First-principles data

Task: estimate the PBE0-D3(BJ)//ωB97X-D3(BJ) result for the gas-phase IrF<sub>6</sub>···Al(CH<sub>3</sub>)<sub>2</sub>Cl adduct formed prior to ligand exchange to IrClF<sub>5</sub> and Al(CH<sub>3</sub>)<sub>2</sub>F (multiplicity = 4) (remark: not checked against measurements; strong spin-orbit coupling is left out).
Answer: 298 K enthalpy referenced to the isolated reactants -165.1 kJ/mol

Task: estimate the PW6B95-D3(BJ)//ωB97X-D3(BJ) result for the pre-reaction complex of the gas-phase oxidative addition IrCl(CO)<sub>2</sub> + H<sub>2</sub>O → IrH(OH)Cl(CO)<sub>2</sub> (multiplicity: singlet) (remark: not checked against measurements).
Answer: 298 K enthalpy referenced to the isolated reactants -101.5 kJ/mol

Task: estimate the PW6B95-D3(BJ)//ωB97X-D3(BJ) result for the product complex of the gas-phase ligand exchange Cu(acac)2 + SiH2Cl2 → CuH(acac) + SiHCl2OC(CH3)(CHC(CH3)(O)) (doublet; acac: acetylacetonate) (remark: not checked against measurements).
Answer: 298 K enthalpy referenced to the isolated reactants -4.5 kJ/mol

Task: estimate the ωB97M-V//ωB97X-D3(BJ) result for a ligand-transfer intermediate in the gas-phase reaction ZrF4 + AlCl3 → ZrClF3 + AlCl2F (singlet, with both the old and the new bonds) (remark: not checked against measurements).
Answer: 298 K enthalpy referenced to the isolated reactants -128.1 kJ/mol

Q: What does ωB97M-V//ωB97X-D3(BJ) give for the reactant complex of the gas-phase reaction HfCpCl3 + cyclo[NHSiH2NHSiH2] → Hf(NHSiH2NHSiH2(cyclo[CHCHCHCHCH]))Cl3 (singlet; second reactant: a molecular model of a silazane ring of two Si; surface modeled: silicon nitride) (remark: not checked against measurements; a structure keeps a stray imaginary mode)?
A: The 298 K enthalpy referenced to the isolated reactants is -62.8 kJ/mol.

Task: estimate the r2SCAN-D4//ωB97X-D3(BJ) result for an intermediate minimum on the potential energy surface for the gas-phase ligand exchange MoOCl<sub>4</sub> + Al(CH<sub>3</sub>)<sub>3</sub> → MoO(CH<sub>3</sub>)Cl<sub>3</sub> + Al(CH<sub>3</sub>)<sub>2</sub>Cl (2S+1 = 1, both reactant-side and product-side bonds present) (remark: not checked against measurements).
Answer: 298 K enthalpy referenced to the isolated reactants -41.5 kJ/mol

Task: estimate the PBE0-D3(BJ)//ωB97X-D3(BJ) result for the complex of MoO<sub>2</sub>(C<sub>2</sub>H<sub>5</sub>)F with Al(C<sub>2</sub>H<sub>5</sub>)<sub>2</sub>F formed when MoO<sub>2</sub>F<sub>2</sub> and Al(C<sub>2</sub>H<sub>5</sub>)<sub>3</sub> exchange ligands in the gas phase (multiplicity: singlet) (remark: not checked against measurements).
Answer: 298 K enthalpy referenced to the isolated reactants -202.3 kJ/mol

Task: estimate the PBE0-D3(BJ)//ωB97X-D3(BJ) result for the pre-reaction complex of the gas-phase oxidative addition RhCl(CO) + CH<sub>3</sub>OH → RhH(CH<sub>3</sub>O)Cl(CO) (on the triplet surface) (remark: not checked against measurements).
Answer: 298 K enthalpy referenced to the isolated reactants -62.4 kJ/mol

Task: estimate the ωB97M-V//ωB97X-D3(BJ) result for the reactant complex of the gas-phase reaction Al(CH3CH(CH3)O)(CH3)2 + Si(OH)3(Si(OH)3) → Al(Si(OH)3)(CH3)2 + Si(OH)3(OCH(CH3)2) (singlet; second reactant: a molecular model of an oxygen vacancy, which is an Si-Si bond; surface modeled: silica) (remark: not checked against measurements).
Answer: 298 K enthalpy referenced to the isolated reactants -118.9 kJ/mol

Q: What does PW6B95-D3(BJ)//ωB97X-D3(BJ) give for the pre-reaction complex of the gas-phase oxidative addition Ru(CH<sub>2</sub>CHCHCH<sub>2</sub>)(CO)<sub>2</sub> + NH<sub>3</sub> → RuH(CH<sub>2</sub>CHCHCH<sub>2</sub>)(NH<sub>2</sub>)(CO)<sub>2</sub> (multiplicity: singlet) (remark: not checked against measurements)?
A: The 298 K enthalpy referenced to the isolated reactants is -91.4 kJ/mol.

Q: What does r2SCAN-D4//ωB97X-D3(BJ) give for an intermediate of the gas-phase silylation Rh(C2H4)2(acac) + Si2H6 → Rh(C2H4)2(SiH3) + SiH3OC(CH3)(CHC(CH3)(O)) (singlet, whose only reacting bonds are the old Rh-O and the new Rh-Si; acac: acetylacetonate) (remark: not checked against measurements)?
A: The 298 K enthalpy referenced to the isolated reactants is -51.2 kJ/mol.

Q: What does PBE0-D3(BJ)//ωB97X-D3(BJ) give for the gas-phase adduct of TiCl<sub>4</sub> with CH<sub>3</sub>OH preceding protonolysis to Ti(CH<sub>3</sub>O)Cl<sub>3</sub> and HCl (multiplicity: singlet) (remark: not checked against measurements)?
A: The 298 K enthalpy referenced to the isolated reactants is -44.3 kJ/mol.

Task: estimate the ωB97M-V//ωB97X-D3(BJ) (ωB97X-V for some structures) result for an intermediate of the gas-phase ligand exchange MoOCl4 + AlH(CH3)2 → MoH(O)Cl3 + Al(CH3)2Cl (singlet, with both the old and the new bonds) (remark: not checked against measurements).
Answer: 298 K enthalpy referenced to the isolated reactants -111.2 kJ/mol

Task: estimate the r2SCAN-D4//ωB97X-D3(BJ) result for the reactant complex of the gas-phase ligand exchange Pt(MeCp)(CH3)3 + AlCl3 → Pt(MeCp)(CH3)2Cl + Al(CH3)Cl2 (multiplicity: singlet) (remark: not checked against measurements).
Answer: 298 K enthalpy referenced to the isolated reactants -49.9 kJ/mol

Q: What does PW6B95-D3(BJ)//ωB97X-D3(BJ) give for an intermediate of the gas-phase ligand exchange MoO2F2 + BH3 → MoH(O)2F + BH2F (singlet, with both the old and the new bonds) (remark: not checked against measurements)?
A: The 298 K enthalpy referenced to the isolated reactants is -66.3 kJ/mol.

Task: estimate the r2SCAN-D4//ωB97X-D3(BJ) result for the reactant complex of the gas-phase insertion NbF5 + SiF2 → Nb(SiF3)F4 (singlet) (remark: not checked against measurements).
Answer: 298 K enthalpy referenced to the isolated reactants -53.2 kJ/mol

Q: What does ωB97M-V//ωB97X-D3(BJ) give for the gas-phase NbCl<sub>5</sub>···AlH(CH<sub>3</sub>)<sub>2</sub> adduct formed prior to ligand exchange to NbHCl<sub>4</sub> and Al(CH<sub>3</sub>)<sub>2</sub>Cl (multiplicity: singlet) (remark: not checked against measurements)?
A: The 298 K enthalpy referenced to the isolated reactants is -75.5 kJ/mol.

Q: What does PBE0-D3(BJ)//ωB97X-D3(BJ) give for the encounter complex in the gas-phase addition reaction of MoO<sub>2</sub>Br<sub>2</sub> with H<sub>2</sub>O yielding MoO(OH)<sub>2</sub>Br<sub>2</sub> (multiplicity: singlet) (remark: not checked against measurements)?
A: The 298 K enthalpy referenced to the isolated reactants is -29.7 kJ/mol.

Task: estimate the PBE0-D3(BJ)//ωB97X-D3(BJ) result for the reactant complex of the gas-phase protolysis ZnCl2 + CH3OH → Zn(CH3O)Cl + HCl (singlet) (remark: not checked against measurements).
Answer: 298 K enthalpy referenced to the isolated reactants -69.7 kJ/mol

Task: estimate the PBE0-D3(BJ)//ωB97X-D3(BJ) result for the reactant adduct of the vapor-phase abstraction step Zn(CH<sub>3</sub>)<sub>2</sub> + H → Zn(CH<sub>2</sub>)(CH<sub>3</sub>) + H<sub>2</sub> (spin-1/2 state) (remark: not checked against measurements).
Answer: 298 K enthalpy referenced to the isolated reactants -30.7 kJ/mol

Q: What does PW6B95-D3(BJ)//ωB97X-D3(BJ) give for the reactant complex of the gas-phase reaction Hf(CH3O)(MeCp)2(CH3) + HOSiH2OSiH2OH → Hf(OSiH2OSiH2OH)(MeCp)2(CH3) + CH3OH (singlet; second reactant: a molecular model of a pair of neighbouring silanols; surface modeled: silica) (remark: not checked against measurements)?
A: The 298 K enthalpy referenced to the isolated reactants is -54.1 kJ/mol.

Q: What does PBE0-D3(BJ)//ωB97X-D3(BJ) give for the reactant adduct of the vapor-phase abstraction step ZrF<sub>4</sub> + H → ZrF<sub>3</sub> + HF (spin-1/2 state) (remark: not checked against measurements)?
A: The 298 K enthalpy referenced to the isolated reactants is 0.6 kJ/mol.

Q: What does PW6B95-D3(BJ)//ωB97X-D3(BJ) give for an intermediate of the gas-phase ligand exchange RhCl(CO)2 + AlI3 → RhI(CO)2 + AlClI2 (singlet, with both the old and the new bonds) (remark: not checked against measurements)?
A: The 298 K enthalpy referenced to the isolated reactants is -211.1 kJ/mol.

Task: estimate the PW6B95-D3(BJ)//ωB97X-D3(BJ) result for the reactant complex for gas-phase abstraction from AlH(CH<sub>3</sub>)<sub>2</sub> by CH<sub>3</sub> to give AlH(CH<sub>2</sub>)(CH<sub>3</sub>) and CH<sub>4</sub> (spin-1/2 state) (remark: not checked against measurements).
Answer: 298 K enthalpy referenced to the isolated reactants -29.3 kJ/mol

Task: estimate the r2SCAN-D4//ωB97X-D3(BJ) result for the pre-reaction complex of the gas-phase oxidative addition Rh(CH<sub>2</sub>CHCH<sub>2</sub>)(CO) + Si<sub>2</sub>H<sub>6</sub> → Rh(CH<sub>2</sub>CHCH<sub>2</sub>)(SiH<sub>3</sub>)<sub>2</sub>(CO) (multiplicity: singlet) (remark: not checked against measurements).
Answer: 298 K enthalpy referenced to the isolated reactants -158.9 kJ/mol

Task: estimate the r2SCAN-D4//ωB97X-D3(BJ) result for the reactant complex of the gas-phase insertion MoCl4 + SiF2 → Mo(SiClF2)Cl3 (triplet) (remark: not checked against measurements).
Answer: 298 K enthalpy referenced to the isolated reactants -28.8 kJ/mol

Q: What does ωB97M-V//ωB97X-D3(BJ) give for the product complex of the gas-phase ligand exchange IrCl3 + BH3 → IrHCl2 + BH2Cl (triplet) (remark: not checked against measurements; strong spin-orbit coupling is left out)?
A: The 298 K enthalpy referenced to the isolated reactants is -186.2 kJ/mol.

Task: estimate the ωB97M-V//ωB97X-D3(BJ) result for the reactant adduct of the vapor-phase abstraction step MoO<sub>2</sub>I<sub>2</sub> + H → MoO<sub>2</sub>I + HI (spin-1/2 state) (remark: not checked against measurements).
Answer: 298 K enthalpy referenced to the isolated reactants -56.7 kJ/mol

Task: estimate the r2SCAN-D4//ωB97X-D3(BJ) result for the product complex of the gas-phase ligand exchange InCp + AlCl3 → InCl + AlCpCl2 (singlet) (remark: not checked against measurements).
Answer: 298 K enthalpy referenced to the isolated reactants -89.3 kJ/mol

Q: What does PBE0-D3(BJ)//ωB97X-D3(BJ) give for the product complex of the gas-phase reaction HfCpCl3 + SiH(OSiH3)3 → HfHCl3 + Si(OSiH3)3(cyclo[CHCHCHCHCH]) (singlet; second reactant: a molecular model of a hydride; surface modeled: silica) (remark: not checked against measurements)?
A: The 298 K enthalpy referenced to the isolated reactants is 93.5 kJ/mol.

Q: What does ωB97M-V//ωB97X-D3(BJ) give for the reactant complex of the gas-phase reaction CH3C(O)OH + Si(O)(OSiH3)3 → CH2C(O)OH + Si(OH)(OSiH3)3 (doublet; second reactant: a molecular model of a non-bridging oxygen, which is an Si-O radical; surface modeled: silica) (remark: not checked against measurements)?
A: The 298 K enthalpy referenced to the isolated reactants is -55.2 kJ/mol.

Task: estimate the PBE0-D3(BJ)//ωB97X-D3(BJ) result for the reactant complex of the gas-phase ligand exchange Pt(CH3)2(cod) + AlH3 → PtH(CH3)(cod) + AlH2(CH3) (singlet; cod: 1,5-cyclooctadiene) (remark: not checked against measurements).
Answer: 298 K enthalpy referenced to the isolated reactants -71.8 kJ/mol